DFT results

* Ca₂TeI₂ (space group R-3m), on the lattice of Sr2TeI2: rVV10 (remark: without LO-TO splitting) highest zone-center phonon 193 cm-1